| compound | symmetry | case | theory | remark | result |
|---|---|---|---|---|---|
| CaCo2SiGa | I4mm, no. 107 | same cell size and shape as CaCo2SiSb | HISS | - | density of states N(E) averaged over approximately E_F ± 0.2 eV 0.280 states/eV per atom |
| 4H-Cu | P63/mmc | - | LAK | - | density of states N(E) averaged over approximately E_F ± 0.2 eV 0.300 states/eV per atom; ΔE vs. FCC 4.77 meV per atom |
| Cs3AgTe | P6_3/m, no. 176 | - | WC | doubtful | density of states N(E) averaged over approximately E_F ± 0.2 eV 0.321 states/eV per atom |
| Ga3SeS | P2/m, no. 10 | - | r2SCAN+SOC | - | density of states N(E) averaged over approximately E_F ± 0.2 eV 0.247 states/eV per atom |
| VSe4 | P4/mcc, no. 124 | - | LDA+SOC | - | density of states N(E) averaged over approximately E_F ± 0.2 eV 0.336 states/eV per atom |
| Ir2CuGa | Fm-3m, no. 225 | - | MS0 | - | density of states N(E) averaged over approximately E_F ± 0.2 eV 0.982 states/eV per atom; ⟨v_F⟩ 3.802 10⁵ m/s |
| NiSi (nickel monosilicide) | Pmmn, no. 59 | - | optB88-vdW | - | density of states N(E) averaged over approximately E_F ± 0.2 eV 0.242 states/eV per atom; ⟨v_F⟩ 4.883 10⁵ m/s |
| antiperovskite Sc3InN | Pm-3m | -1.2% uniaxial strain along [110] | DFT (LDA) | - | density of states N(E) averaged over approximately E_F ± 0.2 eV 0.471 states/eV per atom |
| L12 VCo3 | - | - | SCAN | - | density of states N(E) averaged over approximately E_F ± 0.2 eV 0.589 states/eV per atom; ⟨v_F⟩ 3.224 10⁵ m/s |
| CaCuO2 | P4/mmm | +2% uniaxial strain along [100] | PBEsol+D3(BJ) | - | density of states N(E) averaged over approximately E_F ± 0.2 eV 0.180 states/eV per atom; ⟨v_F⟩ 6.589 10⁵ m/s |
| Hf2NbC3 | P-3m1 | +0.8% uniaxial strain along [0001] | r2SCAN+SOC | - | density of states N(E) averaged over approximately E_F ± 0.2 eV 0.248 states/eV per atom; energy difference ΔE with respect to the unstrained lattice 1.184 meV per atom; uniaxial stress σ (positive in tension) 3.788 GPa |
| ZrTa | P4/nmm, no. 129 | same cell size and shape as ZrMo | DFT-r2SCAN | - | density of states N(E) averaged over approximately E_F ± 0.2 eV 1.147 states/eV per atom; ⟨v_F⟩ 4.400 10⁵ m/s; unscreened plasma energy averaged over polarisation directions 6.211 eV; ab-plane unscreened plasma frequency 6.734 eV; intraband plasma frequency ω_p (E ∥ c) 5.001 eV; ρ_0λ averaged over transport directions 6.562 10⁻¹⁶ Ω m² |
| SrAg2Ga | R-3m, no. 166 | uniaxially strained by +1.6% along [1-100], zero transverse strain | OFR2 | - | density of states N(E) averaged over approximately E_F ± 0.2 eV 0.489 states/eV per atom; ⟨v_F⟩ 6.857 10⁵ m/s |
| ScPt2Si2 | I4/mmm, no. 139 | - | DFT (LDA) | - | density of states N(E) averaged over approximately E_F ± 0.2 eV 0.622 states/eV per atom |
| Nb2CN | Cmc2_1, no. 36 | - | DFT-r2SCAN | - | density of states N(E) averaged over approximately E_F ± 0.2 eV 0.499 states/eV per atom |
| ordered Hf0.75Ti0.25C | Pm-3m, no. 221 | - | DFT-HSE06 | - | density of states N(E) averaged over approximately E_F ± 0.2 eV 0.062 states/eV per atom; shear modulus (VRH average) 200.4 GPa; Hill Young's modulus E_H 474.3 GPa; C11 530.2 GPa; C12 108.9 GPa; C44 193.9 GPa |
| Cu2CdSnSe2Te2 | Fmm2, no. 42 | - | DFT (LDA) | - | density of states N(E) averaged over approximately E_F ± 0.2 eV 0.083 states/eV per atom |
| FeSb2 | I4/mcm | on the lattice of FeBi2 | PBEsol+SOC | - | density of states N(E) averaged over approximately E_F ± 0.2 eV 0.878 states/eV per atom; maximum local spin moment 2.530 Bohr magnetons; largest single-atom μ_orb (magnitude) 0.122 Bohr magnetons |
| CuAl2Se4 | I-42m, no. 121 | - | DFT-HSE06 | - | density of states N(E) averaged over approximately E_F ± 0.2 eV 0.404 states/eV per atom |
| D022 VPd3 | I4/mmm | +2% biaxial strain in the (001) plane | DFT-PBEsol | - | density of states N(E) averaged over approximately E_F ± 0.2 eV 0.838 states/eV per atom; ⟨v_F⟩ 2.834 10⁵ m/s; spin polarisation near the Fermi level 24.10 %; maximum local spin moment 0.387 Bohr magnetons; energy difference ΔE with respect to the unstrained lattice 9.373 meV per atom; average in-plane stress (σ_xx + σ_yy)/2 (tensile > 0) 5.165 GPa |
| LaAgMgAl4 | P4/mmm, no. 123 | same cell size and shape as LaAgMgIn4 | DFT (LDA) | - | density of states N(E) averaged over approximately E_F ± 0.2 eV 0.457 states/eV per atom |
| Sc4In2O | I4/mmm, no. 139 | - | SOGGA | - | density of states N(E) averaged over approximately E_F ± 0.2 eV 0.537 states/eV per atom |
| YAuCu | I4mm, no. 107 | - | DFT-r2SCAN | - | density of states N(E) averaged over approximately E_F ± 0.2 eV 0.354 states/eV per atom; ⟨v_F⟩ 6.448 10⁵ m/s; unscreened plasma energy averaged over polarisation directions 4.790 eV; ab-plane unscreened plasma frequency 4.871 eV; intraband plasma frequency ω_p (E ∥ c) 4.625 eV; ρ_0λ averaged over transport directions 15.37 10⁻¹⁶ Ω m² |
| ordered TiS0.5Se0.5Te | P3m1, no. 156 | - | r2SCAN+rVV10 | - | density of states N(E) averaged over approximately E_F ± 0.2 eV 0.339 states/eV per atom; shear modulus (VRH average) 19.40 GPa; Hill Young's modulus E_H 48.34 GPa; C11 98.73 GPa; C12 25.21 GPa; C13 11.35 GPa |